Computed values

## gaseous IrMeCl2, name: dichloro(methyl)iridium
binary-encounter-Bethe (BEB) theory on G0W0 levels//ωB97X-D3(BJ) results
remark: not checked against measurements
total electron-impact ionization cross section at 10 eV: 0.0937 Å²
total electron-impact ionization cross section at 12 eV: 0.747 Å²
total electron-impact ionization cross section at 15 eV: 2.87 Å²
total electron-impact ionization cross section at 20 eV: 6.88 Å²
total electron-impact ionization cross section at 30 eV: 12.0 Å²
total electron-impact ionization cross section at 50 eV: 15.9 Å²

## gaseous ZnMe(dmae), name: (2-dimethylaminoethoxo)(methyl)zinc
binary-encounter-Bethe (BEB) theory on G0W0 levels//ωB97X-D3(BJ) results
remark: not checked against measurements
total electron-impact ionization cross section at 10 eV: 0.232 Å²
total electron-impact ionization cross section at 12 eV: 0.997 Å²
total electron-impact ionization cross section at 15 eV: 2.76 Å²
total electron-impact ionization cross section at 20 eV: 6.90 Å²
total electron-impact ionization cross section at 30 eV: 13.3 Å²
total electron-impact ionization cross section at 50 eV: 19.2 Å²

## gaseous WCl2Br3, name: tribromodichlorotungsten
binary-encounter-Bethe (BEB) theory on Hartree-Fock orbitals with an ωB97M-V threshold results
remark: not checked against measurements; its ionization threshold is unsure
total electron-impact ionization cross section at 10 eV: 0.110 Å²
total electron-impact ionization cross section at 12 eV: 0.556 Å²
total electron-impact ionization cross section at 15 eV: 3.03 Å²

## gaseous CH2=C=O, name: ketene
binary-encounter-Bethe (BEB) theory on G0W0 levels//ωB97X-D3(BJ) results
remark: not checked against measurements
total electron-impact ionization cross section at 10 eV: 0.0240 Å²
total electron-impact ionization cross section at 12 eV: 0.269 Å²
total electron-impact ionization cross section at 15 eV: 0.625 Å²
total electron-impact ionization cross section at 20 eV: 1.63 Å²
total electron-impact ionization cross section at 30 eV: 3.45 Å²
total electron-impact ionization cross section at 50 eV: 5.14 Å²

## gaseous WI5, name: tungsten pentaiodide
binary-encounter-Bethe (BEB) theory on Hartree-Fock orbitals with an ωB97M-V threshold results
remark: not checked against measurements; its ionization threshold is unsure
total electron-impact ionization cross section at 10 eV: 0.671 Å²

## gaseous ZnMe2(thf), name: dimethyl(tetrahydrofuran)zinc
binary-encounter-Bethe (BEB) theory on G0W0 levels//ωB97X-D3(BJ) results
remark: not checked against measurements
total electron-impact ionization cross section at 10 eV: 0.188 Å²
total electron-impact ionization cross section at 12 eV: 0.774 Å²
total electron-impact ionization cross section at 15 eV: 2.90 Å²
total electron-impact ionization cross section at 20 eV: 7.43 Å²
total electron-impact ionization cross section at 30 eV: 14.4 Å²
total electron-impact ionization cross section at 50 eV: 20.4 Å²

## gaseous SCl, name: sulfur monochloride
binary-encounter-Bethe (BEB) theory on G0W0 levels//ωB97X-D3(BJ) results
remark: not checked against measurements
total electron-impact ionization cross section at 10 eV: 0.0261 Å²
total electron-impact ionization cross section at 12 eV: 0.425 Å²
total electron-impact ionization cross section at 15 eV: 1.26 Å²
total electron-impact ionization cross section at 20 eV: 3.04 Å²
total electron-impact ionization cross section at 30 eV: 5.31 Å²
total electron-impact ionization cross section at 50 eV: 6.96 Å²

## gaseous CrBr2, name: chromium dibromide
binary-encounter-Bethe (BEB) theory on G0W0 levels//ωB97X-D3(BJ) results
remark: not checked against measurements
total electron-impact ionization cross section at 10 eV: 0.00955 Å²
total electron-impact ionization cross section at 12 eV: 0.674 Å²
total electron-impact ionization cross section at 15 eV: 2.84 Å²
total electron-impact ionization cross section at 20 eV: 5.77 Å²
total electron-impact ionization cross section at 30 eV: 9.26 Å²
total electron-impact ionization cross section at 50 eV: 11.7 Å²

## gaseous SnMe(OH), name: hydroxo(methyl)tin
binary-encounter-Bethe (BEB) theory on G0W0 levels//ωB97X-D3(BJ) results
remark: not checked against measurements
total electron-impact ionization cross section at 10 eV: 0.338 Å²
total electron-impact ionization cross section at 12 eV: 0.902 Å²
total electron-impact ionization cross section at 15 eV: 2.15 Å²
total electron-impact ionization cross section at 20 eV: 4.44 Å²
total electron-impact ionization cross section at 30 eV: 7.36 Å²
total electron-impact ionization cross section at 50 eV: 9.48 Å²

## gaseous RhCl, name: rhodium monochloride
binary-encounter-Bethe (BEB) theory on G0W0 levels//ωB97X-D3(BJ) results
remark: not checked against measurements
total electron-impact ionization cross section at 10 eV: 0.190 Å²
total electron-impact ionization cross section at 12 eV: 1.04 Å²
total electron-impact ionization cross section at 15 eV: 2.84 Å²
total electron-impact ionization cross section at 20 eV: 5.24 Å²
total electron-impact ionization cross section at 30 eV: 8.13 Å²
total electron-impact ionization cross section at 50 eV: 10.2 Å²

## gaseous Ta(SiCl3)Cl4, name: tetrachloro(trichlorosilyl)tantalum
binary-encounter-Bethe (BEB) theory on G0W0 levels//ωB97X-D3(BJ) results
remark: not checked against measurements
total electron-impact ionization cross section at 10 eV: 0.0373 Å²
total electron-impact ionization cross section at 12 eV: 0.462 Å²
total electron-impact ionization cross section at 15 eV: 4.08 Å²
total electron-impact ionization cross section at 20 eV: 12.0 Å²
total electron-impact ionization cross section at 30 eV: 22.1 Å²
total electron-impact ionization cross section at 50 eV: 29.7 Å²

## gaseous RhCl(CO)3, name: tricarbonylchlororhodium
binary-encounter-Bethe (BEB) theory on G0W0 levels//ωB97X-D3(BJ) results
remark: not checked against measurements
total electron-impact ionization cross section at 10 eV: 0.149 Å²
total electron-impact ionization cross section at 12 eV: 1.09 Å²
total electron-impact ionization cross section at 15 eV: 3.01 Å²
total electron-impact ionization cross section at 20 eV: 6.27 Å²
total electron-impact ionization cross section at 30 eV: 11.8 Å²
total electron-impact ionization cross section at 50 eV: 16.7 Å²

## gaseous guan, name: the neutral radical of the N,N'-diisopropyl-2-dimethylamidoguanidinato ligand
binary-encounter-Bethe (BEB) theory on G0W0 levels//ωB97X-D3(BJ) results
remark: not checked against measurements
total electron-impact ionization cross section at 10 eV: 0.326 Å²
total electron-impact ionization cross section at 12 eV: 1.25 Å²
total electron-impact ionization cross section at 15 eV: 4.20 Å²
total electron-impact ionization cross section at 20 eV: 11.3 Å²
total electron-impact ionization cross section at 30 eV: 21.8 Å²
total electron-impact ionization cross section at 50 eV: 30.6 Å²

## gaseous ZnMe2, name: dimethylzinc
binary-encounter-Bethe (BEB) theory on G0W0 levels//ωB97X-D3(BJ) results
remark: not checked against measurements
total electron-impact ionization cross section at 10 eV: 0.0665 Å²
total electron-impact ionization cross section at 12 eV: 0.419 Å²
total electron-impact ionization cross section at 15 eV: 1.42 Å²
total electron-impact ionization cross section at 20 eV: 3.55 Å²
total electron-impact ionization cross section at 30 eV: 6.60 Å²
total electron-impact ionization cross section at 50 eV: 9.09 Å²

## gaseous CH3I, name: iodomethane
binary-encounter-Bethe (BEB) theory on G0W0 levels//ωB97X-D3(BJ) results
remark: not checked against measurements
total electron-impact ionization cross section at 10 eV: 0.122 Å²
total electron-impact ionization cross section at 12 eV: 0.984 Å²
total electron-impact ionization cross section at 15 eV: 2.34 Å²
total electron-impact ionization cross section at 20 eV: 4.48 Å²
total electron-impact ionization cross section at 30 eV: 7.13 Å²
total electron-impact ionization cross section at 50 eV: 8.75 Å²

## gaseous MoF4(NH2), name: amidotetrafluoromolybdenum
binary-encounter-Bethe (BEB) theory on Hartree-Fock orbitals with an ωB97M-V threshold results
remark: not checked against measurements
total electron-impact ionization cross section at 10 eV: 0.00235 Å²
total electron-impact ionization cross section at 12 eV: 0.0755 Å²
total electron-impact ionization cross section at 15 eV: 0.268 Å²